[HISS] interstitial C near the interface of nitrided SiO2 on the polar faces of 4H-SiC, 5.6 Å into the amorphous SiO2 from interface 2, the C face, (000-1), of 4H-SiC against nitrided SiO2, bonded to 2 O + 1 Si at charge +2, bonded to 1 O + 2 Si at charge -2 (remark: one site in one model; shallow levels aren't counted; includes a wider rearrangement of the stack; its rebonding leaves an atom further out short of a bond; involves a charge that breaks a bond of the interface's own; the defect moves or rebonds away from this site): q(EF = E_VBM), 4H-SiC = 2 e, stable charge state at the CBM of 4H-SiC = -2 e